Calculated properties

When an O atom (bonded to 1 In, 2 Ga and 1 Zn; 3.09 Å from the defect) at interstitial H (charge +1; as a hydroxyl; nearest metals Zn at 2.3 Å, Zn at 2.3 Å, In at 2.6 Å, Ga at 2.8 Å and In at 3.0 Å) in amorphous In-Ga-Zn-O (In:Ga:Zn = 2:1:1) is calculated with r²SCAN (remark: not checked against measurements; a learned potential made the glass; without the cell's charged background, about 0.2 eV higher per unit of positive charge; with the core hole its sign may differ), the initial-state O 1s binding-energy shift (relative to its element's mean in the defect-free film) is 0.59 eV and the initial-state O 1s binding-energy shift (relative to the same atom without the defect) is -0.10 eV.